Computed values

* Fe-Pd-Cu compound Fe2Pd6Cu (No. 69), (001) surface, d_slab = 11.6 Å: r²SCAN magnetization M 0.99 Bohr magnetons per atom
* VTe4 (P4/nbm), sheet, 1 layer: r²SCAN magnetization M 0.25 Bohr magnetons per atom
* Sn2MnTe4 (C2/m), (100) surface, 6.8 Å film: PBEsol magnetization M 0.50 Bohr magnetons per atom
* Mo-Co compound MoCo2, (001) film, film thickness ca. 8 Å, {0001} surface in the underlying hexagonal setting: PBEsol magnetization M 0.25 Bohr magnetons per atom
* VPt3S3Se5 (No. 8), sheet, thickness 1 layer: r²SCAN magnetization M 0.08 Bohr magnetons per atom
* samarium scandium silicide (SmScSi) (No. 139): HSE12s magnetization M 2.00 Bohr magnetons per atom
* Mn2Fe2CoPd2Ni (Fmmm): HSE06 magnetization M 2.23 Bohr magnetons per atom
* Zr-Mn-Rh compound ZrMnRh2 (No. 225), (110) surface, d_slab = 6.6 Å: r²SCAN magnetization M 1.10 Bohr magnetons per atom
* Fe-Pt compound FePt2, (10-10) film, about 13 Å thick, with chromium in place of the outermost iron: HISS magnetization M 1.42 Bohr magnetons per atom
* Sc-Ir-Co compound Sc2IrCo (No. 225), (110) surface, d_slab = 4.4 Å: PBEsol+SOC magnetization M 0.00 Bohr magnetons per atom
* U2SbN2 (No. 139), (100) surface, d_slab = 7.6 Å: PBEsol+D3(BJ)-ATM magnetization M 0.39 Bohr magnetons per atom
* Mn-Fe-Pd-Ni compound Mn2Fe2PdNi3 (No. 123), (110) surface, d_slab = 9.3 Å: PBEsol magnetization M 1.92 Bohr magnetons per atom